Calculated properties

* Ga₃Zn₇ (P-1): r2SCAN bulk modulus K 67 GPa